When MgZnScAs2 (P3m1) is calculated with r2SCAN+D3(BJ) (remark: doubtful: it includes the strain energy of another functional's geometry), the energy of mixing from Mg2ScAs2 and Zn2ScAs2 in the P-3m1 structure is -7.896 meV/atom.